DFT results

- Ir3TeBr7 (space group No. 156): DD-r2SCANH with spin-orbit coupling calculated VBM–CBM gap 2.43 eV
- AlSbO4 (space group No. 30): DFT-r2SCAN formation energy from the elements -2.28 eV/atom
- TeO3 (space group No. 62): DFT-r2SCAN formation energy from the elements -0.92 eV/atom; vs lab value: TeO3 (R-3c): formation enthalpy = -348 kJ/mol, or -0.902 eV/atom (298 K)
- TiS2I2 (space group No. 12): DFT-HSE06 calculated VBM–CBM gap 1.60 eV
- BaCuInSeS2 (space group No. 63): r2SCAN+rVV10 bulk modulus 55 GPa
- Li2CrO3 (space group No. 12): r2SCAN+U V/N 8.4 Å3/atom
- CsKAu2Cl6 (space group I-4m2): HSEsol calculated band gap with SOC 1.36 eV, formation energy with respect to competing phases 20 meV per atom
- Rb3NiO3 (space group No. 12): DFT-r2SCAN V/N 19.6 Å3/atom